DFT results

compound	space group	method	calculated blueshift of the absorption onset from the bandgap [eV]	direct absorption edge (α = 10 μm⁻¹) [eV]	optical absorption coefficient for vertical transitions at a wavelength of 589 nm [per μm]	ideal solar conversion efficiency of a 0.5 micron thick PV cell without phonon-assisted absorption [%]
NbO2	P21/c	r2SCAN shifted to the HSE06 gap	0.19	1.29	24	26.6
InNbOCl4	C2	r2SCAN+rVV10 shifted to the HSE06 gap	0.34	2.28	0.00	15.7